Within DFT-r2SCAN, BiNiO21Pb6Si6Tl (space group R32, #155) is found to have a volume per atom of 15 A^3/atom.